Q: What does scalar-relativistic LDA give for the isolated neutral Cu–Tc diatomic system (head-on approach along the lowest potential curve found, at the stated c.m. energy) (remark: not checked against measurements)?
A: The distance of closest approach at 1 eV is 1.726 Å, the distance of closest approach at 3 eV is 1.648 Å, the distance of closest approach at 10 eV is 1.485 Å, the distance of closest approach at 30 eV is 1.274 Å, the distance of closest approach at 100 eV is 1.031 Å and the distance of closest approach at 300 eV is 0.812 Å.

Q: What does HSE06 give for the Si interstitial (Si$_\text{i}$) in tetragonal ZrO$_{2}$ (remark: a lower state may be missing; the guest may have taken a host atom's site; the host's gap may be too narrow; this method missed its lab check)?
A: The (0/4+) CTL above the VBM is 4.77 eV and the (0/4+) CTL below the CBM is 0.97 eV.

Task: estimate the rev-vdW-DF2 result for the reaction Ni(dmap)2(g) + 2 SiH4(g) → NiSi2(s) + CH3N(CH3)CH2C(CH3)O(g) + CH3NCH2(g) + 3/2 C2H2(g) + 11/2 H2(g) + H2O(g) (dmap: 1-dimethylamino-2-propoxide) (remark: this method missed its lab check, putting depositions too far uphill).
Answer: electronic energy of reaction 4.03 eV, Gibbs free energy change at 200 °C for gaseous reactants and products each at 1 bar -1.80 eV, Gibbs free energy change at 300 °C for gaseous reactants and products each at 1 bar -2.84 eV and Gibbs free energy change at 400 °C for gaseous reactants and products each at 1 bar -3.90 eV

Q: What does PBE0-D3(BJ)//ωB97X-D3(BJ) give for the gas-phase dissociation BCl(OEt) → B(OEt) + Cl (remark: not checked against measurements)?
A: The 0 K bond dissociation energy is 3.42 eV.

Task: estimate the LAK on r2SCAN geometries result for a Zn atom (bonded to 4 O; to 5 O without the defect; 3.42 Å from the defect) at an O vacancy (charge 0; the missing O was bonded to 1 In, 1 Ga and 2 Zn; nearest metals Zn at 1.7 Å, Zn at 1.7 Å, Ga at 1.7 Å, In at 2.4 Å and In at 3.4 Å) in melt-quenched amorphous InGaZnO$_{4}$ (quench rate 270 K/ps) (remark: such values missed their lab check; a learned potential made the glass; includes a lasting rearrangement of the glass).
Answer: electric quadrupole interaction constant C_Q(⁶⁷Zn) 20.8 MHz

Task: estimate the r2SCAN+rVV10//rev-vdW-DF2 result for MoO2Cl2 adsorbed on Mo(110) precovered with 7.1 CH3 per nm² (1.12 nm² cell) (remark: the same calculation in rev-vdW-DF2 missed its lab check on clean surfaces; it may split as it lands).
Answer: ΔE$_{ads}$ relative to the clean surface (positive = weaker adsorption) 2.21 eV

Task: estimate the PBEsol on r2SCAN geometries result for ruthenium in place of an tungsten atom in amorphous W$_{2}$C (sample mean, one value per site) (remark: not checked against measurements; a learned potential made the glass).
Answer: ΔE$_{sub}$, reference: bulk Ru, bulk W 0.19 eV

Task: estimate the PBE0-D3(BJ)/SMD//B3LYP-D4 result for the oxidation of the Ge–Ge bond in the germanium cluster model Ge(GeH$_{3}$)$_{3}$–GeH$_{3}$ by peracetic acid in aqueous solution (3 additional explicit water molecules, 1 M etchant, single-step oxidation) (remark: this method missed its lab check; the change with temperature is unreliable; B3LYP-D4 and ωB97M-V disagree, so the saddle may be misplaced; ωB97M-V's barriers for Ge and SiGe are far above those from measured etch rates).
Answer: log10 k (Eyring, per bond, k in s⁻¹, 80 °C, 1 M etchant) -7.7

Q: What does PBE0-D3(BJ)//ωB97X-D3(BJ) give for the gas-phase reaction CoCp(CO)2 + Si(CH3)(OSiH3)3 → Co(CH3)(CO)2 + Si(OSiH3)3(cyclo[CHCHCHCHCH]) (second reactant: a molecular model of a methyl; surface modeled: a low-k organosilicate) (remark: not checked against measurements)?
A: The enthalpy of activation at 298 K (triplet pathway, from separated reactants) is 237.9 kJ/mol.

Q: What does rev-vdW-DF2 give for FeB-type HfSi (Pnma) (remark: not checked against measurements)?
A: The harmonic-level free energy change on formation from the elements at 200 °C is -0.776 eV/atom, the harmonic-level free energy change on formation from the elements at 300 °C is -0.772 eV/atom and the harmonic-level free energy change on formation from the elements at 400 °C is -0.768 eV/atom.

Task: estimate the transition-state theory on r2SCAN+rVV10 result for HfCl4 adsorbed on a full inhibitor layer of N,N-dimethylaniline (bound by PhNMe2 → C8H10N* + ½ H2; 2.0 per nm²), less one molecule per cell, on bare W(110) (1.48 nm² cell, gas at 10 Pa) (remark: not checked against measurements; with estimated vibrations).
Answer: log10(equilibrium coverage) of the molecularly adsorbed species at 250 °C, as a fraction of sites and with reactions neglected 0.0

Task: estimate the r2SCAN+rVV10//rev-vdW-DF2 result for CH$_{3}$C(C)CHC(CH$_{3}$)CH$_{2}$O* → CH$_{3}$C(C)CHC(CH$_{3}$)CHO* + H* on Ru(0001) (remark: the same calculation in rev-vdW-DF2 missed its lab check).
Answer: activation energy from the adsorbed reactant 0.66 eV

Task: estimate the rev-vdW-DF2//r2SCAN+rVV10 result for the etch step (*O)2Si(OH)2 + FNO(g) → (*O)2SiF(OH) + OH(NO)(g) (FNO replacing OH) on α-quartz SiO$_{2}$(0001) with 9.7 geminal OH groups per nm² (in-plane supercell area: 1.44 nm2) (remark: r2SCAN+rVV10 missed its lab check on barriers; a lower path may exist).
Answer: barrier height measured from the adsorbed state 0.56 eV, E$_{TS}$ relative to the separated reactants 0.33 eV, reverse barrier from the adsorbed products 0.85 eV and overall barrier including desorption (largest rise from any state to a later one) 0.56 eV

Q: What does ωB97M-V/SMD//B3LYP-D4 with 12 explicit outer waters give for the acid dissociation [Mo(OH)$_{4}$(H$_{2}$O)$_{2}$] ⇌ [Mo(OH)$_{5}$(H$_{2}$O)]⁻ + H⁺ in water (remark: this method missed its lab check; the method's mean absolute error on like measurements is 1.6 log units)?
A: The dissociation constant (pKa, 25 °C) is 8.1 and the standard reaction free energy ΔG° at 25 °C is 46.1 kJ/mol.

Task: estimate the optB88-vdW//rev-vdW-DF2 result for the surface reaction Si$_{3}$H$_{8}$* + Br* → SiH$_{3}$SiH$_{2}$SiH$_{2}$* + HBr* on the Si-terminated NbSi$_{2}$(10$\bar{1}$2) surface (remark: not checked against measurements).
Answer: energy change of the surface reaction, each species adsorbed on its own 0.81 eV

Q: What does r2SCAN+rVV10 give for the reaction Si-CH3 + H2O → Si-OH + CH4 of one molecule with one Si-CH3 bond in organosilicate glass (SiCOH) with two methyl groups to three Si (modelled as Si27C18O45H54) (at one 1.84 Å bond picked for a low product, with the attacked Si bonded to 3 O and 1 C, and the leaving C to 3 H and 1 Si at angles of 107°, 112° and 113° to the bond) (remark: barely checked against measurements; the glass is a bond-switching model; probably about 0.2 eV too low, to judge by coupled cluster on molecules)?
A: The E$_{TS}$ (vs. free gas + empty glass) is 1.89 eV and the activation energy relative to the molecule's lowest-energy state next to the bond is 2.13 eV.

Q: What does r2SCAN-D4//ωB97X-D3(BJ) give for the gas-phase dissociation GaCl3(PMe3) → GaCl3 + PMe3 (remark: not checked against measurements)?
A: The 0 K bond dissociation energy is 1.63 eV.

Q: What does r2SCAN give for a free-standing [010] nanowire (d = 0.85 nm) of TiSi (Pnma) (longitudinal transport at 300 K, one 14-atom Ti$_{7}$Si$_{7}$ unit per period) (remark: not checked against measurements; magnetic here, unlike the bulk, perhaps spuriously)?
A: The ballistic quantum conductance at ΔE$_{F}$ = -0.2 eV is 2.29 G₀, the ballistic quantum conductance at ΔE$_{F}$ = -0.1 eV is 3.47 G₀, the ballistic quantum conductance at ΔE$_{F}$ = +0.1 eV is 2.18 G₀ and the ballistic quantum conductance at ΔE$_{F}$ = +0.2 eV is 2.30 G₀.

Task: estimate the LDA result for (Y, Nb) co-doped monoclinic Hf$_{0.5}$Zr$_{0.5}$O$_{2}$ (P21/c) with 12.5% Y and 12.5% Nb on the cation sites (zero pressure, one Hf$_{12}$Zr$_{12}$Y$_{4}$Nb$_{4}$O$_{64}$ SQS) (remark: not checked against measurements).
Answer: short lattice constant of the pseudocubic cell 5.078 Å, intermediate pseudocubic lattice constant 5.182 Å and maximum pseudocubic lattice parameter 5.229 Å

Q: What does PBEsol give for polar o-HfO$_{2}$ with 6.25% of the cations replaced by Sn (zero pressure, one Hf$_{30}$Sn$_{2}$O$_{64}$ SQS) (remark: not checked against measurements)?
A: The tr(ε$_{∞}$)/3 is 5.14.

Q: What does rev-vdW-DF2//r2SCAN+rVV10 give for bis(ethylbenzene)molybdenum adsorbed on a full inhibitor layer of acetylacetone (enol) (bound by Hacac + NH2* → C5H7O2* + NH3; 3.4 per nm²) on non-crystalline Si$_{3}$N$_{4}$ with 4.3 surface NH$_{2}$ and 4.3 surface NH per square nanometer (1.16 nm² periodic slab model) (remark: not checked against measurements; one patch of a glass that a learned potential made; the slab has a lower form)?
A: The non-dissociative adsorption energy (negative if bound) is -0.74 eV.

Task: estimate the DD-r2SCAN result for an Os-for-Al substitution (Os$_\text{Al}$) in alpha-Al$_{2}$O$_{3}$ (R$\bar{3}$c) (overall spin moment 1 μB when the defect charge is 0, 0 μB when it is -1) (remark: such values missed their lab check).
Answer: emission FWHM at 0 K for electron capture in charge state 0 0.70 eV and PL band width W(0 K) for hole capture by the -1 state 0.73 eV

Task: estimate the optB88-vdW//rev-vdW-DF2 result for AlH3(N(CH3)3) adsorbed on Al-terminated θ-CuAl2(001) precovered with 2.2 dmap per nm² (1.83 nm² cell, dmap: 1-dimethylamino-2-propoxide) (remark: the same calculation in rev-vdW-DF2 missed its lab check on clean surfaces; the surface itself rearranges).
Answer: adsorption energy ΔE$_{ads}$ (exothermic negative) -1.03 eV

Task: estimate the harmonic transition-state theory on r2SCAN+rVV10//rev-vdW-DF2 result for the reaction SiCl3I* → SiCl3* + I* on Si-terminated IrSi(011) (axes b < a < c) (remark: the same calculation in rev-vdW-DF2 missed its lab check on barriers).
Answer: base-10 logarithm of the forward reaction rate constant in s⁻¹ at 200 °C 8.3, base-10 logarithm of the forward reaction rate constant in s⁻¹ at 300 °C 9.1, base-10 logarithm of the forward reaction rate constant in s⁻¹ at 400 °C 9.6, log10 of the reverse reaction rate per site in s⁻¹ at unit coverages and 300 °C -8.0 and log10 of the probability of reaction per surface impingement from the gas at 300 °C -1.9